First-principles data

Calculations on β-TeO2 in Pbca (-4.5% biaxial strain in the (001) plane, other dimensions held) with HSE06+D3 yield a ⟨dNN⟩ of 1.898 Å, a minimum first-shell coordination distance d_min of Te of 1.895 Å and a longest Te bond length in the first coordination shell of 2.117 Å.

With HSE06 hybrid DFT, we obtain for CsHBr2 in I4/mcm (+1.5% shear strain between [110] and [001]) a ⟨dNN⟩ of 2.215 Å, a minimum first-shell coordination distance d_min of Cs of 3.763 Å and a longest Cs bond length in the first coordination shell of 3.810 Å.